DFT results

lutetium copper oxide (LuCuO3) (R-3c, no. 167) by PBEsol+DMFT → largest lasting moment of a d shell in the paramagnet 0.128 μB, largest instantaneous moment of a d shell 0.951 μB, mass enhancement of the quasiparticles 1.351
D03 Mn3Si by PBEsol+DMFT → largest lasting moment of a d shell in the paramagnet 2.245 μB, largest instantaneous moment of a d shell 2.711 μB
hafnium germanide (Hf3Ge2) (P4/mbm, no. 127), Ni replacing Hf (4-fold site), 1 in 18 by PBEsol+DMFT → largest lasting moment of a d shell in the paramagnet 0.189 μB, largest instantaneous moment of a d shell 1.045 μB
intermetallic Sc2MnPd9 (P4/mmm, no. 123) by PBEsol+DMFT → largest lasting moment of a d shell in the paramagnet 4.087 μB, largest instantaneous moment of a d shell 4.160 μB
SrNiAl2 (R3m) by PBEsol+DMFT → largest lasting moment of a d shell in the paramagnet 0.037 μB, largest instantaneous moment of a d shell 0.931 μB, mass enhancement of the quasiparticles 1.071
Hf3NbO (R-3m) by PBEsol+DMFT → largest lasting moment of a d shell in the paramagnet 0.082 μB, largest instantaneous moment of a d shell 1.750 μB, mass enhancement of the quasiparticles 1.047
rubidium chromium iodide (RbCrI3) (C2/m, no. 12) by PBEsol+DMFT → largest lasting moment of a d shell in the paramagnet 4.069 μB, largest instantaneous moment of a d shell 4.134 μB
intermetallic CoPt4 (1 1 0) surface (I4/m, no. 87), 8.6 Å film by PBEsol+DMFT → largest lasting moment of a d shell in the paramagnet 1.618 μB, largest instantaneous moment of a d shell 1.919 μB
nickel nitride (Ni8N) (Fm-3m, no. 225), (1 1 1) surface plane, 16.4 Å film by PBEsol+DMFT → largest lasting moment of a d shell in the paramagnet 0.766 μB, largest instantaneous moment of a d shell 1.068 μB, mass enhancement of the quasiparticles 2.515
nickel phosphide (NiP2) (Pnnm, no. 58), Cu replacing Ni, 1 in 8 by PBEsol+DMFT → largest lasting moment of a d shell in the paramagnet 0.060 μB, largest instantaneous moment of a d shell 1.041 μB
zirconium titanium chromium nitride (Zr2Ti3CrN6) (C2/m, no. 12), neutral Cr antisite on the Zr site, 24-atom cell by PBEsol+DMFT → largest lasting moment of a d shell in the paramagnet 2.121 μB, largest instantaneous moment of a d shell 2.572 μB
intermetallic Sc4Co3Zn (P4/mmm, no. 123) by PBEsol+DMFT → largest lasting moment of a d shell in the paramagnet 0.272 μB, largest instantaneous moment of a d shell 1.453 μB